Formula, Case, Functional, Remark, Optical mass for E ∥ c in the rigid-band model of the undoped crystal at matched hole density [m_0], Optical effective mass perpendicular to the c axis of the undoped host in the rigid-band approximation at the same hole concentration [m_0]
Si3Ge (P-4m2) with Al on 3.12% of the Ge sites (3.8×10²⁰ cm⁻³), "ordered alloy, periodic array of neutral dopants, at the undoped r2SCAN lattice, no spin-orbit coupling", HSE06 on r2SCAN geometries, this method missed its lab check, 0.329, 0.333